DFT results

Compound  Space group  Theory  Result  lab value
matteuccite (NaHSO₄·H₂O)  -  r2SCAN shifted to the HSE06 gap  refractive index n for 589 nm light polarised at 45° to the c axis 1.47; n (E ∥ b, λ = 589 nm) 1.51; refractive index at 589 nm in a direction 18° from the a axis 1.51  refractive index = 1.46 (at 589 nm, middle principal value, 298 K)
Cs₂HfBrCl₅  I4mm, #107  r2SCAN+rVV10 shifted to the HSE06 gap  refractive index for 589 nm light polarised normal to the c axis 1.81; refractive index for 589 nm light polarised parallel to the c-axis 1.83  -
Rb₃SbSe₄  Pnma, #62  r2SCAN+rVV10 shifted to the HSE06 gap  RI at 589 nm (along a) 2.40; n (E ∥ b, λ = 589 nm) 2.37; refractive index for 589 nm light polarised parallel to the c-axis 2.22  -
calcium indium selenide (CaIn₂Se₄)  I422, #97  r2SCAN+rVV10 shifted to the HSE06 gap  refractive index for 589 nm light polarised normal to the c axis 2.78; refractive index for 589 nm light polarised parallel to the c-axis 3.11  -
Mg14NiAlO16  P4/mmm  r2SCAN+U shifted to the HSE06 gap  refractive index for 589 nm light polarised normal to the c axis 1.76; refractive index for 589 nm light polarised parallel to the c-axis 1.75  -
K2MgCoF6  P4/mmm  r2SCAN+U shifted to the HSE06 gap  refractive index for 589 nm light polarised normal to the c axis 1.47; refractive index for 589 nm light polarised parallel to the c-axis 1.46  -
UTe₂I₂  C2/m, #12  r2SCAN+rVV10 shifted to the HSE06 gap  n (E ∥ b, λ = 589 nm) 2.44; refractive index n for 589 nm light polarised at 50° to the c axis 2.46; refractive index at 589 nm in a direction 28° from the a axis 3.42  -
C₁₅H₁₇N₃O₃S  P1̄, #2  r2SCAN+rVV10 shifted to the HSE06 gap  index of refraction at 589 nm along a principal axis tilted 36° from b 1.56; refractive index n for 589 nm light polarised at 34° to the c axis 1.91; refractive index at 589 nm in a direction 28° from the a axis 2.79  -
Bi₂Se₂S  R3m, #160  r2SCAN shifted to the HSE06 gap + SOC  refractive index for 589 nm light polarised normal to the c axis 5.31; refractive index for 589 nm light polarised parallel to the c-axis 5.10  -
CrB2O6  Ibam  r2SCAN shifted to the HSE06 gap  RI at 589 nm (along a) 2.12; n (E ∥ b, λ = 589 nm) 2.40; refractive index for 589 nm light polarised parallel to the c-axis 2.53  -
Lu2Cu(SO4)2(TeO3)2  P-1  r2SCAN shifted to the HSE06 gap  refractive index n for 589 nm light polarised at 29° to the c axis 1.70; refractive index at 589 nm in a direction 50° from the a axis 1.78; refractive index at 589 nm in a direction 40° from the a axis 1.80  -
PbZrO3  Imma  r2SCAN shifted to the HSE06 gap + SOC  RI at 589 nm (along a) 2.50; n (E ∥ b, λ = 589 nm) 2.54; refractive index for 589 nm light polarised parallel to the c-axis 2.53  PbZrO3 (Pbam): refractive index = 2.2 (at 589 nm, greatest principal value), refractive index = 2.18 (at 589 nm, middle principal value)
C₅H₆ClN₃O  P2₁/c, #14  r2SCAN+rVV10 shifted to the HSE06 gap  n (λ = 589 nm, E nearly ⊥ bc) 1.58; n (E ∥ b, λ = 589 nm) 1.87; refractive index n for 589 nm light polarised at 10° to the c axis 1.93  -
lithium lanthanum neptunium sulfide (LiLa₂NpS₆)  P2₁/c, #14  r2SCAN shifted to the HSE06 gap  refractive index at 589 nm in a direction 18° from the a axis 2.85; index of refraction at 589 nm along a principal axis tilted 18° from b 2.91; refractive index n for 589 nm light polarised at 21° to the c axis 3.09  -
Cs₅P₂I  I4/mcm, #140  r2SCAN+rVV10 shifted to the HSE06 gap  refractive index for 589 nm light polarised normal to the c axis 2.57; refractive index for 589 nm light polarised parallel to the c-axis 2.64  -
barium yttrium aluminum telluride (Ba₂YAlTe₅)  Cmc2₁, #36  r2SCAN+rVV10 shifted to the HSE06 gap  RI at 589 nm (along a) 3.00; n (E ∥ b, λ = 589 nm) 2.84; refractive index for 589 nm light polarised parallel to the c-axis 2.95  -
RbAcCoO4  P21/m  r2SCAN+U shifted to the HSE06 gap  RI at 589 nm (close to the ab-plane normal) 1.91; n (E ∥ b, λ = 589 nm) 1.92; refractive index at 589 nm in a direction 5° from the a axis 2.06  -
Ra₂H₂S  P3̄m1, #164  r2SCAN+rVV10 shifted to the HSE06 gap  refractive index for 589 nm light polarised normal to the c axis 2.02; refractive index for 589 nm light polarised parallel to the c-axis 2.04  -
potassium cerium scandium selenide (K₂CeScSe₄)  P2/m, #10  r2SCAN+rVV10 shifted to the HSE06 gap  index of refraction at 589 nm for light polarized perpendicular to the ab-plane 2.13; n (E ∥ b, λ = 589 nm) 2.29; RI at 589 nm (along a) 2.29  -
ordered LiZrIrSn₀.₅Ge₀.₅  P4̄m2, #115  r2SCAN shifted to the HSE06 gap  refractive index for 589 nm light polarised normal to the c axis 4.52; refractive index for 589 nm light polarised parallel to the c-axis 4.57  -
YHO  R3̄m, #166  r2SCAN shifted to the HSE06 gap  refractive index for 589 nm light polarised normal to the c axis 2.09; refractive index for 589 nm light polarised parallel to the c-axis 2.03  -
yttrium iron aluminum sulfide (Y₃FeAlS₇)  P6₃, #173  r2SCAN shifted to the HSE06 gap  refractive index for 589 nm light polarised normal to the c axis 2.46; refractive index for 589 nm light polarised parallel to the c-axis 2.51  -
CsVPS₅  P1̄, #2  r2SCAN+rVV10 shifted to the HSE06 gap  refractive index at 589 nm in a direction 20° from the a axis 2.31; index of refraction at 589 nm along a principal axis tilted 38° from b 2.33; refractive index n for 589 nm light polarised at 47° to the c axis 2.46  -
MoSb₂O₆  P1̄, #2  r2SCAN shifted to the HSE06 gap  index of refraction at 589 nm along a principal axis tilted 39° from b 2.39; refractive index at 589 nm in a direction 33° from the a axis 2.45; refractive index n for 589 nm light polarised at 41° to the c axis 2.68  -
C₁₄H₁₇N₃O₅  P1̄, #2  r2SCAN+rVV10 shifted to the HSE06 gap  refractive index n for 589 nm light polarised at 35° to the c axis 1.50; index of refraction at 589 nm along a principal axis tilted 32° from b 1.90; refractive index at 589 nm in a direction 48° from the a axis 1.92  -
potassium bismuth mercury sulfide (KBiHgS₃)  P2₁/m, #11  r2SCAN shifted to the HSE06 gap + SOC  refractive index n for 589 nm light polarised at 18° to the c axis 2.74; refractive index at 589 nm in a direction 29° from the a axis 3.00; n (E ∥ b, λ = 589 nm) 3.35  -
NaTlPuCl6  P-31c  r2SCAN+rVV10 shifted to the HSE06 gap  refractive index for 589 nm light polarised normal to the c axis 1.99; refractive index for 589 nm light polarised parallel to the c-axis 2.00  -
Cs4NpCl7  C2/m  r2SCAN+rVV10 shifted to the HSE06 gap  index of refraction at 589 nm along a principal axis tilted 23° from b 1.61; refractive index at 589 nm in a direction 54° from the a axis 1.62; refractive index n for 589 nm light polarised at 26° to the c axis 1.64  -
RbB₃H₈  Cmcm, #63  r2SCAN shifted to the HSE06 gap  RI at 589 nm (along a) 1.58; n (E ∥ b, λ = 589 nm) 1.63; refractive index for 589 nm light polarised parallel to the c-axis 1.66  -
lithium osmium oxide (Li₂OsO₅)  Cc, #9  r2SCAN shifted to the HSE06 gap  refractive index for 589 nm light polarised parallel to the c-axis 2.25; n (E ∥ b, λ = 589 nm) 2.38; n(589 nm) for E ⊥ bc 2.51  -
BaFePuO6  P-31c  r2SCAN+U shifted to the HSE06 gap  refractive index for 589 nm light polarised normal to the c axis 2.42; refractive index for 589 nm light polarised parallel to the c-axis 2.14  -
radium europium bismuth oxide (Ra₂EuBiO₆)  C2/m, #12  r2SCAN shifted to the HSE06 gap  refractive index n for 589 nm light polarised at 39° to the c axis 2.01; refractive index n for 589 nm light polarised at 55° to the c axis 2.02; refractive index at 589 nm in a direction 43° from the a axis 2.04  -